Computed values

AgGa<sub>2</sub>SbTe<sub>2</sub> [I-4m2, tetragonal] | HSE | calculated minimum direct band gap 0.425 eV
TaRu3AlZn [I4/mmm] | r2SCAN+SOC | near-Fermi-level density of states (DOS, window half-width ≈ 0.4 eV) 0.607 states/eV per atom
LiAg<sub>4</sub>H<sub>5</sub> [I4/m, tetragonal] | SevenNet-l3i5 (machine-learned potential) (remark: without LO-TO splitting) | highest optical phonon frequency at Γ 1216 cm^-1
Ca<sub>2</sub>PtCu<sub>3</sub> [R-3m, rhombohedral] | r2SCAN+SOC | V/N 17 Å^3/atom